First-principles data

1. a-InGaO (In:Ga = 1:5), O atom (bonded to 2 In and 1 Ga; 3.09 Å from the defect) at interstitial H (charge -1; as a hydroxyl; nearest metals Ga at 2.5 Å, In at 2.7 Å, Ga at 2.7 Å, Ga at 2.9 Å and Ga at 2.9 Å): LAK on r²SCAN geometries (remark: such values missed their lab check; a learned potential made the glass; metals trap two of the electrons, and in HSE06 such forms are almost never as stable as charge +1) ¹⁷O NMR quadrupolar coupling parameter C_Q 5.55 MHz
2. amorphous Ga-Zn oxide (Ga:Zn = 1:1), O atom (bonded to 2 Ga and 1 Zn; 3.51 Å from the defect) at interstitial H (charge +1; as a hydroxyl; nearest metals Zn at 2.5 Å, Ga at 2.5 Å, Ga at 2.5 Å, Ga at 2.6 Å and Zn at 2.8 Å): HSE06 on r²SCAN geometries (remark: such values missed their lab check; a learned potential made the glass; includes a lasting rearrangement of the glass) ¹⁷O NMR quadrupolar coupling parameter C_Q 5.53 MHz
3. a-InZnO (In:Zn = 1:1), O atom (bonded to 2 In and 2 Zn; 3.19 Å from the defect) at an O vacancy with one H 2.2 Å away (charge -1; as H on metal; the missing O was bonded to 2 In and 1 Zn; the metals nearest to the vacant site are In at 1.6 Å, In at 1.8 Å, Zn at 2.3 Å, In at 3.2 Å and In at 3.3 Å): LAK on r²SCAN geometries (remark: such values missed their lab check; a learned potential made the glass; the structure isn't a minimum in HSE06; it may ionize in a larger cell; metals trap two of the electrons, and in HSE06 such forms are almost never as stable as charge +1; the sign means little, as η is near 1) ¹⁷O NMR quadrupolar coupling parameter C_Q -1.75 MHz
4. amorphous 4:1:1 indium-gallium-zinc oxide, O atom (bonded to 2 Ga and 1 Zn; to 2 Ga and 2 Zn without the defect; 3.73 Å from the defect) at interstitial H (charge -1; as H on metal; nearest metals In at 1.8 Å, In at 2.1 Å, Zn at 3.0 Å, In at 3.1 Å and In at 3.4 Å): HSE06 on r²SCAN geometries (remark: such values missed their lab check; a learned potential made the glass; usually not the lowest form at this charge) ¹⁷O NMR quadrupolar coupling parameter C_Q -4.60 MHz
5. a-InZnO (In:Zn = 5:1), O atom (bonded to 3 In at 2.13 to 2.17 Å), undefected host, quenched structure no. 6: DFT (r2SCAN) (remark: such values missed their lab check; a learned potential made the glass) ¹⁷O NMR quadrupolar coupling parameter C_Q 3.07 MHz, asymmetry parameter η of the electric field gradient tensor 0.42
6. amorphous 2:1:3 indium-gallium-zinc oxide, O atom (bonded to 1 In and 3 Zn; 3.21 Å from the defect) at an O vacancy holding one H (charge +1; as H on metal; the missing O was bonded to 2 In and 2 Zn; nearest metals Zn at 2.0 Å, In at 2.1 Å, In at 2.4 Å, Zn at 2.5 Å and Zn at 3.5 Å): LAK on r²SCAN geometries (remark: such values missed their lab check; a learned potential made the glass) ¹⁷O NMR quadrupolar coupling parameter C_Q 1.75 MHz
7. amorphous 5:1:3 indium-gallium-zinc oxide, O atom (bonded to 3 In; 2.87 Å from the defect) at interstitial H (charge -1; as H on metal; nearest metals In at 1.8 Å, In at 1.9 Å, Zn at 2.7 Å, Zn at 3.4 Å and In at 3.4 Å): DFT (r2SCAN) (remark: such values missed their lab check; a learned potential made the glass; usually not the lowest form at this charge; includes a lasting rearrangement of the glass) ¹⁷O NMR quadrupolar coupling parameter C_Q 3.90 MHz, asymmetry parameter η of the electric field gradient tensor 0.22
8. amorphous In-Ga-Zn oxide (In:Ga:Zn = 2:3:1), O atom (bonded to 3 In; 2.91 Å from the defect) at interstitial H (charge +1; as a hydroxyl; nearest metals Ga at 2.5 Å, In at 2.7 Å, In at 2.9 Å, Zn at 3.1 Å and Ga at 3.1 Å): LAK on r²SCAN geometries (remark: such values missed their lab check; a learned potential made the glass) ¹⁷O NMR quadrupolar coupling parameter C_Q 4.42 MHz
9. amorphous 5:1:6 indium-gallium-zinc oxide, O atom (bonded to 3 In and 1 Zn; 3.95 Å from the defect) at an O vacancy holding two H (charge +2; as one H on metal and a hydroxyl; the missing O was bonded to 4 Zn; nearest metals Zn at 1.9 Å, Zn at 1.9 Å, Zn at 2.0 Å, Zn at 2.0 Å and Ga at 3.6 Å): LAK on r²SCAN geometries (remark: such values missed their lab check; a learned potential made the glass) ¹⁷O NMR quadrupolar coupling parameter C_Q 1.79 MHz
10. a-In₂O₃, O atom (bonded to 4 In; 3.73 Å from the defect) at an O vacancy (charge +2; the missing O was bonded to 3 In; nearest metals In at 2.3 Å, In at 2.3 Å, In at 2.6 Å, In at 3.0 Å and In at 3.5 Å): DFT (r2SCAN) (remark: such values missed their lab check; a learned potential made the glass; includes a lasting rearrangement of the glass) ¹⁷O NMR quadrupolar coupling parameter C_Q -1.82 MHz, asymmetry parameter η of the electric field gradient tensor 0.27
11. a-GaZnO (Ga:Zn = 2:1), O atom (bonded to 2 Ga and 1 Zn at 1.81 to 2.04 Å), undefected host, quenched structure no. 7: HSE06 on r²SCAN geometries (remark: such values missed their lab check; a learned potential made the glass) ¹⁷O NMR quadrupolar coupling parameter C_Q 5.73 MHz
12. amorphous 1:4:1 indium-gallium-zinc oxide, O atom (bonded to 3 Ga; 3.31 Å from the defect) at an O vacancy holding one H (charge -1; as H on metal; the missing O was bonded to 1 In, 1 Ga and 1 Zn; nearest metals Ga at 1.5 Å, In at 1.8 Å, Zn at 2.3 Å, In at 3.4 Å and Ga at 3.6 Å): LAK on r²SCAN geometries (remark: such values missed their lab check; a learned potential made the glass; metals trap two of the electrons, and in HSE06 such forms are almost never as stable as charge +1) ¹⁷O NMR quadrupolar coupling parameter C_Q 4.12 MHz
13. amorphous Ga-Zn oxide (Ga:Zn = 1:5), O atom (bonded to 4 Zn; 3.57 Å from the defect) at an O vacancy (charge +2; the missing O was bonded to 2 Ga and 1 Zn; nearest metals Ga at 1.9 Å, Zn at 2.2 Å, Zn at 3.3 Å, Zn at 3.5 Å and Zn at 3.5 Å): LAK on r²SCAN geometries (remark: such values missed their lab check; a learned potential made the glass; includes a lasting rearrangement of the glass) ¹⁷O NMR quadrupolar coupling parameter C_Q 4.84 MHz
14. a-InGaO (In:Ga = 2:1), O atom (neighbours Ga at 1.96 Å (which has 5 O), In at 2.11 Å (5 O), In at 2.19 Å (5 O); 2.8 Å from the defect) at an O vacancy holding one H (charge +1; as H on metal; the missing O was bonded to 2 In and 1 Ga; nearest metals Ga at 1.9 Å, In at 2.1 Å, In at 2.4 Å, Ga at 3.0 Å and In at 3.1 Å): HSE06 on r²SCAN geometries (remark: such values missed their lab check; a learned potential made the glass) ¹⁷O NMR quadrupolar coupling parameter C_Q 4.57 MHz, asymmetry parameter η of the electric field gradient tensor 0.22
15. amorphous 1:3:6 indium-gallium-zinc oxide, O atom (bonded to 1 Ga and 3 Zn; to 1 Ga and 2 Zn without the defect; 2.59 Å from the defect) at an O vacancy (charge 0; the missing O was bonded to 1 Ga and 3 Zn; nearest metals Ga at 1.4 Å, Zn at 1.7 Å, Zn at 1.8 Å, Zn at 2.5 Å and Zn at 3.5 Å): LAK on r²SCAN geometries (remark: such values missed their lab check; a learned potential made the glass) ¹⁷O NMR quadrupolar coupling parameter C_Q 4.29 MHz
16. amorphous In-Ga-Zn oxide (In:Ga:Zn = 3:2:1), O atom (bonded to 2 In and 1 Ga; 2.87 Å from the defect) at an O vacancy with one H 2.8 Å away (charge -1; as H on metal; the missing O was bonded to 4 In; the metals nearest to the vacant site are In at 1.7 Å, In at 2.0 Å, In at 2.2 Å, In at 2.4 Å and Ga at 3.4 Å): DFT (r2SCAN) (remark: such values missed their lab check; a learned potential made the glass; it may ionize in a larger cell; metals trap two of the electrons, and in HSE06 such forms are almost never as stable as charge +1) ¹⁷O NMR quadrupolar coupling parameter C_Q 5.82 MHz, asymmetry parameter η of the electric field gradient tensor 0.26